* WN [Pm-3m]: r2SCAN modulus of elasticity in shear 246 GPa, E-modulus 604 GPa [measured: WN (phase not stated): Young's modulus = 390 GPa (single crystal)]
* Cs2Be17FeHf18Te18 [C2]: r2SCAN+rVV10 modulus of elasticity in shear 22 GPa, E-modulus 52 GPa
* Mg5Zn4O9 [P-3m1]: r2SCAN modulus of elasticity in shear 96 GPa, E-modulus 244 GPa
* WNiPt [C2/c]: r2SCAN modulus of elasticity in shear 120 GPa, E-modulus 316 GPa
* MgMnGa2 [P4/mmm]: r2SCAN modulus of elasticity in shear 38 GPa, E-modulus 97 GPa
* La3Ir2Zn [Pnma]: r2SCAN modulus of elasticity in shear 12 GPa, E-modulus 34 GPa
* Ga2MoO6 [P42/mnm]: r2SCAN modulus of elasticity in shear 104 GPa, E-modulus 269 GPa
* Ag2SnTe3 [Imm2]: r2SCAN+rVV10 modulus of elasticity in shear 12 GPa, E-modulus 32 GPa